Crystal & Space group & Method & Remark & Formation energy [eV/atom] \\
\hline
C2SbO3 & C2/m & r2SCAN+D4 & doubtful: it includes the strain energy of another functional's geometry & -0.94 \\
SrLuAuS$_{3}$ & Cmcm, #63 & MACE-MPA-0 (machine-learned potential) & - & -1.55 \\
B$_{2}$CTe & I$\bar{4}$2d, #122 & GGA-PBEsol & - & 0.44 \\
TiNb$_{3}$B$_{4}$ & Cm, #8 & r2SCAN+SOC & - & -0.88 \\
HfZrS3Te & P3m1 & OFR2 & doubtful: it includes the strain energy of another functional's geometry & -1.50 \\
GaAl2N2P & Cm & WC & doubtful: it includes the strain energy of another functional's geometry & -0.78 \\
MoNbS$_{2}$Se$_{2}$ & P$\bar{6}$m2, #187 & rVV10 & - & -0.89 \\
VZn3 & Pm-3m & PET-OMAD-S (machine-learned potential) & - & -0.07 \\
GeSi$_{3}$O$_{8}$ & Pmmm, #47 & rev-vdW-DF2 & doubtful: it includes the strain energy of another functional's geometry & -2.57 \\
Pb$_{4}$Br$_{4}$I$_{3}$Cl & Cm, #8 & rVV10 & - & -1.11 \\
Li$_{2}$PdCu$_{9}$ & P$\bar{3}$m1, #164 & PET-OMat-S (machine-learned potential) & - & -0.07 \\
Sr$_{3}$AsCl$_{3}$ & Pm$\bar{3}$m, #221 & N12 & - & -1.89 \\